DFT results

Compound; Symmetry; System; Method; Remark; Result
gas-phase reaction Ni(PF3)3 → Ni(PF3)2 + PF3; -; -; a collision-limit estimate on CCSD(T)//PBE0-D3(BJ); not checked against measurements; "log10 of an upper bound on the high-pressure rate constant in s⁻¹ at 200 °C 0.6; log10 of an upper bound on the high-pressure rate constant in s⁻¹ at 300 °C 3.6; log10 of an upper bound on the high-pressure rate constant in s⁻¹ at 400 °C 5.7"
OH-terminated α-cristobalite SiO2(101) bearing 4.9 single Si–OH groups per square nanometer; -; "N atom (in Cl2H2NSi; bonded to 2 H and Si; accepting an H bond from O, donating an H bond to O) of the adsorbed product of the step O-SiCl3* + NH3 → O-SiCl2(NH2)* + HCl (earlier: SiCl4 binds at O-H and loses Cl as HCl), coverage 0.61 per nm²"; HSE06 ΔSCF on r²SCAN+rVV10 geometries; "not checked against measurements; the product may have lower forms"; XPS chemical shift of N 1s vs. N bonded to 3 H in NH3(g) -0.45 eV
clean TiN (100) facet; -; inhibitor layer of butylsilane (bound by SiH3(nBu) → SiC4H11* + ½ H2), 1.78 nm² cell; r²SCAN+rVV10; this method missed its lab check on layers' densities and losses; "ΔE per molecule added, θ = 0 → 0.6 nm⁻² -0.76 eV; ΔE per molecule added, θ = 0.6 → 1.1 nm⁻² -0.89 eV; ΔE per molecule added, θ = 1.1 → 1.7 nm⁻² -0.94 eV; ΔE per molecule added, θ = 1.7 → 2.2 nm⁻² -0.83 eV"
gaseous IrMeCl⁺; -; triplet, cation of: chloro(methyl)iridium; ωB97X-D3(BJ); -; "Ir-C internuclear distance 1.975 angstrom; Ir-Cl internuclear distance 2.123 angstrom; C–Ir–Cl angle 104 °"
Ir; Fm-3m, no. 225; B step edge (close-packed, triangular microfacet) on the (111) face, unreconstructed, one layer high, from the vicinal (775) surface with terraces 14.9 Å wide, mean over the Ir atoms with 9 neighbours within 3.25 Å; GGA-PBEsol; -; "atomic shift from the bulk-truncated position perpendicular to the vicinal plane (positive toward the vacuum) -0.07 angstrom; mean bond-length relaxation (d − d_bulk)/d_bulk -0.9 %; centre of the occupied d band (εd − EF) -3.20 eV"
SiCl3CH3* → CH3* + SiCl3* on Ni(111); -; -; harmonic transition-state theory on r²SCAN+rVV10//rev-vdW-DF2; "the same calculation in rev-vdW-DF2 missed its lab check on barriers; the path may rise further; only an estimate, as no saddle converged; further bonds break past the saddle"; "log10 of the rate constant of the forward reaction in s⁻¹ at 200 °C 9.0; log10 of the rate constant of the forward reaction in s⁻¹ at 300 °C 9.5; log10 of the rate constant of the forward reaction in s⁻¹ at 400 °C 9.8; log10 kb (s⁻¹ per site, unit coverages) at 300 °C 2.3; log₁₀ of the surface reaction probability per collision from the gas phase at 300 °C -1.4"
gas-phase reaction GeMe3(NMe2) → GeHMe3 + MeN=CH2; -; -; transition-state theory on PBE0-D3(BJ); not checked against measurements; "log10[k∞(200 °C)/s⁻¹] -23.4; log10[k∞(300 °C)/s⁻¹] -16.9; log10[k∞(400 °C)/s⁻¹] -12.4"
ordered Ge0.25Si0.75; P-4m2, no. 115; point defect Li_{Ge}, an ordered alloy; DD-RSH-CAM; this method missed its lab check; most positive stable charge state 1 e
orthorhombic ZrO2 (Pca21, No. 29) with 6.25% of its cations replaced by Y, one (001) cation plane being filled before the adjacent one is started, and 1.56% of its O sites left vacant to balance the charge; -; stress-free, Zr30Y2O63 cell; HSE06 on r²SCAN+rVV10 geometries; not checked against measurements; calculated band gap Eg (counting any defect levels) 5.16 eV
polar orthorhombic (Pca21) HfO2 with Al on 6.25% of the cation sites and compensating vacancies on 1.56% of the O sites; -; (111) film at -1% biaxial strain, one quasi-random Hf30Al2O63 cell, single domain, axis 1 the long one and 3 along the polarization as counted from fluorite; GGA-PBEsol; not checked against measurements; "piezoelectric modulus e33 -1.45 C/m²; piezoelectric modulus e31 -1.21 C/m²; piezoelectric modulus e32 -1.59 C/m²; piezoelectric modulus e15 -0.21 C/m²; piezoelectric modulus e24 0.86 C/m²"
N–Rb pair (neutral atoms, isolated); -; lowest electronic state found, classical scattering by the repulsive part of the potential, N striking Rb at rest, by laboratory energy; scalar-relativistic r²SCAN; not checked against measurements; "Sn(E = 116 eV) 72.5 eV Å²; Sn(E = 349 eV) 129 eV Å²; Sn(E = 1164 eV) 198 eV Å²; Sn(E = 3492 eV) 259 eV Å²"
gaseous TaCl2Br⁻; -; quartet, anion of: bromodichlorotantalum; ωB97X-D3(BJ); -; "distance from the tantalum centre to a ligand chlorine atom 2.382 angstrom; Ta-Br internuclear distance 2.531 angstrom; Br–Ta–Cl angle 121 °; angle subtended at Ta by two Cl atoms 118 °"